Calculated properties

## magnesium silver bismuth antimonide Mg4Ag4Bi3Sb in I4mm, no. 107
WC results
remark: doubtful: it includes the strain energy of another functional's geometry
formation energy referenced to the P4/nmm phases of MgAgBi and MgAgSb: 3.968 meV atom⁻¹

## Cd3Ga2GeO8 in Cm, no. 8, Ga_Cd^{0} center (site 1 of 3), 28-atom simulation cell, with respect to the elemental phases
r2SCAN+rVV10 results
defect formation energy: -1.70 eV

## K2MgH4 in I4/mmm, (100) surface, 10.0 Å film
DFT (r2SCAN) results
surface energy γ: 0.40 J/m^2

## Cd2Zn2S3Se in Cm
DFT (r2SCAN) results
electron band mass: 0.16 m_e